Computed values

Task: estimate the r²SCAN result for tetragonal TiNb$_{2}$Al$_{2}$ [P4/mbm, No. 127].
Answer: density of states within about 0.2 eV of the Fermi level 0.731 states/eV per atom

Q: What does PET-OMat-S (machine-learned potential) give for rhombohedral Ga$_{5}$N$_{3}$P$_{2}$ [R3m, No. 160] (remark: without LO-TO splitting)?
A: The highest zone-center phonon frequency is 612 cm⁻¹.